Computed values

Boltzmann equation in r2SCAN gives CsNaCaI₃Br [Cmc2₁, orthorhombic] a mean width of the phonons, as a share of their frequency, at 300 K by the Boltzmann equation in r2SCAN of 14.00 %.

Boltzmann equation in r2SCAN gives K₂CuVSe₂S₂ [Fdd2, orthorhombic] (temperature: 300) a mean width of the phonons, as a share of their frequency, at 300 K by the Boltzmann equation in r2SCAN of 9.21 %.

Boltzmann equation in r2SCAN gives BaGeSi [P3m1, trigonal] a mean width of the phonons, as a share of their frequency, at 300 K by the Boltzmann equation in r2SCAN of 10.32 %.

Boltzmann equation in r2SCAN predicts that CuCrO2 [R-3m] (temperature: 300) has a mean width of the phonons, as a share of their frequency, at 300 K by the Boltzmann equation in r2SCAN of 0.76 % and a share of the lattice thermal conductivity that is tunnelling between modes at 300 K by the Boltzmann equation in r2SCAN of 0.26 %.

Boltzmann equation in r2SCAN predicts that ZnMnS₂ [P4̄m2, tetragonal] (temperature: 300) has a mean width of the phonons, as a share of their frequency, at 300 K by the Boltzmann equation in r2SCAN of 1.88 % and a share of the lattice thermal conductivity that is tunnelling between modes at 300 K by the Boltzmann equation in r2SCAN of 0.88 %.

Boltzmann equation in r2SCAN predicts that Cs2MgSnCl6 [Fm-3m] (temperature: 300) has a mean width of the phonons, as a share of their frequency, at 300 K by the Boltzmann equation in r2SCAN of 22.34 %.

Boltzmann equation in r2SCAN predicts that CeHfSbO₆ [P312, trigonal] (temperature: 300) has a mean width of the phonons, as a share of their frequency, at 300 K by the Boltzmann equation in r2SCAN of 1.25 % and a share of the lattice thermal conductivity that is tunnelling between modes at 300 K by the Boltzmann equation in r2SCAN of 2.24 %.

Boltzmann equation in r2SCAN predicts that CrVO4-type vanadium(III) orthophosphate [Cmcm, orthorhombic] (temperature: 300) has a mean width of the phonons, as a share of their frequency, at 300 K by the Boltzmann equation in r2SCAN of 0.86 % and a share of the lattice thermal conductivity that is tunnelling between modes at 300 K by the Boltzmann equation in r2SCAN of 1.19 %.

Boltzmann equation in r2SCAN predicts that germylpotassium [Pnma, orthorhombic] (temperature: 300) has a mean width of the phonons, as a share of their frequency, at 300 K by the Boltzmann equation in r2SCAN of 11.53 %.

Boltzmann equation in r2SCAN predicts that K₃Na₂AlGe₂S₈ [P1, triclinic] has a mean width of the phonons, as a share of their frequency, at 300 K by the Boltzmann equation in r2SCAN of 15.69 %.

Boltzmann equation in r2SCAN gives Na2ZnPbSn4 [P1] a mean width of the phonons, as a share of their frequency, at 300 K by the Boltzmann equation in r2SCAN of 20.80 %.

Boltzmann equation in r2SCAN gives Cr₃MoO₆ [R3, rhombohedral] (temperature: 300) a mean width of the phonons, as a share of their frequency, at 300 K by the Boltzmann equation in r2SCAN of 0.68 % and a share of the lattice thermal conductivity that is tunnelling between modes at 300 K by the Boltzmann equation in r2SCAN of 0.68 %.

Boltzmann equation in r2SCAN+rVV10 gives K₃LiMg₂Ge₂O₈ [Pca2₁, orthorhombic] (temperature: 300) a mean width of the phonons, as a share of their frequency, at 300 K by the Boltzmann equation in r2SCAN of 4.00 % and a share of the lattice thermal conductivity that is tunnelling between modes at 300 K by the Boltzmann equation in r2SCAN of 45.00 %.

Boltzmann equation in r2SCAN gives RbZnAuTe₂ [Pbcm, orthorhombic] (temperature: 300) a mean width of the phonons, as a share of their frequency, at 300 K by the Boltzmann equation in r2SCAN of 8.63 %.

Boltzmann equation in r2SCAN gives delafossite copper aluminum dioxide [R3̄m, rhombohedral] (temperature: 300) a mean width of the phonons, as a share of their frequency, at 300 K by the Boltzmann equation in r2SCAN of 1.74 % and a share of the lattice thermal conductivity that is tunnelling between modes at 300 K by the Boltzmann equation in r2SCAN of 0.25 %.

Boltzmann equation in r2SCAN gives YTcB₂ [Pnma, orthorhombic] (temperature: 300) a mean width of the phonons, as a share of their frequency, at 300 K by the Boltzmann equation in r2SCAN of 0.49 % and a share of the lattice thermal conductivity that is tunnelling between modes at 300 K by the Boltzmann equation in r2SCAN of 0.42 %.

Boltzmann equation in r2SCAN predicts that KBeHCl₂ [Pnma, orthorhombic] (temperature: 300) has a mean width of the phonons, as a share of their frequency, at 300 K by the Boltzmann equation in r2SCAN of 8.47 %.

Boltzmann equation in r2SCAN predicts that ZnNi₂O₃ [P3̄m1, trigonal] (temperature: 300) has a mean width of the phonons, as a share of their frequency, at 300 K by the Boltzmann equation in r2SCAN of 2.80 % and a share of the lattice thermal conductivity that is tunnelling between modes at 300 K by the Boltzmann equation in r2SCAN of 3.15 %.

Boltzmann equation in r2SCAN predicts that HgAsP [P4₁2₁2, tetragonal] (temperature: 300) has a mean width of the phonons, as a share of their frequency, at 300 K by the Boltzmann equation in r2SCAN of 2.87 % and a share of the lattice thermal conductivity that is tunnelling between modes at 300 K by the Boltzmann equation in r2SCAN of 11.91 %.

Boltzmann equation in r2SCAN gives NiPtO₃ [R3c, rhombohedral] (temperature: 300) a mean width of the phonons, as a share of their frequency, at 300 K by the Boltzmann equation in r2SCAN of 0.74 % and a share of the lattice thermal conductivity that is tunnelling between modes at 300 K by the Boltzmann equation in r2SCAN of 0.55 %.

Boltzmann equation in r2SCAN predicts that Mg₃W₂Mo₃N₁₀ [R3m, rhombohedral] (temperature: 300) has a mean width of the phonons, as a share of their frequency, at 300 K by the Boltzmann equation in r2SCAN of 0.37 % and a share of the lattice thermal conductivity that is tunnelling between modes at 300 K by the Boltzmann equation in r2SCAN of 0.29 %.

Boltzmann equation in r2SCAN gives ZnBe₁₅O₁₆ [P4̄m2, tetragonal] (temperature: 300) a mean width of the phonons, as a share of their frequency, at 300 K by the Boltzmann equation in r2SCAN of 0.25 % and a share of the lattice thermal conductivity that is tunnelling between modes at 300 K by the Boltzmann equation in r2SCAN of 1.11 %.

Boltzmann equation in r2SCAN predicts that Pd₃Pt₅Se₈ [Pmmm, orthorhombic] has a mean width of the phonons, as a share of their frequency, at 300 K by the Boltzmann equation in r2SCAN of 0.47 %.

Boltzmann equation in r2SCAN+rVV10 gives KTl₃Mn₂Sn₂Te₈ [P222, orthorhombic] (temperature: 300) a mean width of the phonons, as a share of their frequency, at 300 K by the Boltzmann equation in r2SCAN of 6.82 % and a share of the lattice thermal conductivity that is tunnelling between modes at 300 K by the Boltzmann equation in r2SCAN of 26.01 %.